{"formula": "M-phase (P21/c) Hf₀.₅Zr₀.₅O₂ (110) film with 8 layers of metal ions and vacuum on both sides", "case": "Hf and Zr in alternate planes, in-plane lattice relaxed, with areas as cut, bare", "xc": "LDA on r²SCAN+rVV10 geometries", "remark": "not checked against measurements", "γ_surf (mean of both faces) [J/m2]": 1.62, "ΔE_tot w.r.t. the bulk P21/c phase [meV per cation]": 482.1, "ΔE_bulk of the parent phase relative to the m-phase (P21/c) [meV per cation]": 0.3, "absolute electrostatic potential energy difference between the vacuum regions on either side of the slab [eV]": 0.00}
{"formula": "M-phase (P21/c) HfO₂ (011) film with 8 layers of metal ions and vacuum on both sides", "case": "with 1 × (3 O replaced by 2 N) on each face per 37 Å² cell", "xc": "HSE06 on r²SCAN+rVV10 geometries", "remark": "not checked against measurements", "γ_surf (mean of both faces, relative to the crystal and free NH3 and H2O at 0 K) [J/m2]": 3.60, "E_form referenced to monoclinic P21/c bulk and free molecular NH₃ and H₂O at 0 K [meV per cation]": 1047.5, "net energy cost per swap of 3 O in the bare film for 2 N, supplied by NH₃ with loss of H₂O (negative if downhill) [eV]": 4.635, "absolute electrostatic potential energy difference between the vacuum regions on either side of the slab [eV]": 0.00, "ionization energy shift with respect to the bare film (referenced to the bulk band edge, average of both faces) [eV]": -0.46}
{"formula": "Pca2_1 ZrO₂ (111) slab in vacuum (4 cation layers)", "case": "polar axis c, with 1 × (OH⁻ added on the positive face and H⁺ added on the negative face) per 46 Å² cell", "xc": "r²SCAN+rVV10", "remark": "not checked against measurements", "γ_surf (mean of both faces, relative to the crystal and free H2O at 0 K) [J/m2]": 1.17, "energy measured from the monoclinic (P21/c) bulk and a reservoir of free H₂O at 0 K [meV per cation]": 450.8, "ΔE_bulk of the parent phase relative to the m-phase (P21/c) [meV per cation]": 34.8, "energy of reaction of the pristine film with H₂O, per charge pair formed on its faces (negative if exothermic) [eV]": -2.233}
{"formula": "a free-standing (110) film of 13 cation layers cut from anatase (I41/amd) TiO2", "case": "bare", "xc": "LDA on r²SCAN+rVV10 geometries", "remark": "not checked against measurements", "γ_surf (mean of both faces) [J/m2]": 1.43, "absolute electrostatic potential energy difference between the vacuum regions on either side of the slab [eV]": 0.01}